Simulation summary

We ran r2SCAN+D3(BJ) on SnPb (space group P4/mmm, tetragonal) (remark: doubtful) and found that its D(E) averaged from about 0.2 eV below to about 0.2 eV above EF is 0.552 states/eV per atom and its mean Fermi speed is 12.56 10⁵ m/s.
We ran DFT (PBE) on SiCu3 (space group Pm-3m, cubic) (same cell size and shape as PtCu3) and found that its D(E) averaged from about 0.2 eV below to about 0.2 eV above EF is 0.326 states/eV per atom.